First-principles data

Within r2SCAN+rVV10, the reaction OH* + FC6H4NH2 → C6H5FN* + H2O on methylated a-SiO₂ (SiOCH model) with 2.8 Si-CH₃ and 1.4 OH per nm² (1.45 nm² supercell) (remark: one patch of a glass that a learned potential made; the slab may have a lower form) is found to have a H–O separation at the saddle point for the bond that forms of 1.21 Å, a Si–N separation at the saddle point for the bond that forms of 1.85 Å, a N–H separation at the saddle point for the bond that breaks of 1.29 Å, a Si–O separation at the saddle point for the bond that breaks of 1.95 Å and a lower bound on the imaginary frequency of the transition state of 1105 cm⁻¹.